crystal, case, theory, remark, vertical charge transition level above the Si0.5Ge0.5 VBM (charge -1 → -2) [eV], configuration coordinate displacement ΔQ for the -1/-2 transition [amu^½ Å]
single germanium vacancy near the boundary between SiO2 and (001) Si0.5Ge0.5 pseudomorphically strained to silicon, "depth in Si0.5Ge0.5 = 3.3 Å relative to interface 2, first-shell neighbours 2×Ge, 2×Si", HSE06, one site in one model; one charge is only metastable; a nearby site is lower; a lower state of another sort isn't counted; includes a wider rearrangement of the stack; its rebonding leaves an atom further out short of a bond; not converged with the cell's size; this method missed its lab check; includes rebonding, 0.85, 21.9